Simulation summary

- (11-20) Ti3Pt2NiGe3 surface in P3m1, trigonal, 8.2 Å film: PBEsol (remark: doubtful: the gap is so narrow that the bands may be crossed or inverted) calculated direct gap Eg,dir 0.098 eV